First-principles data

Cl2HgO2PbSn [Cm]; hybrid DFT (HSE06) (remark: doubtful: it includes the strain energy of another functional's geometry); mixing enthalpy with respect to C2/m Pb2HgO2Cl2 and C2/m Sn2HgO2Cl2: -2.838 meV/atom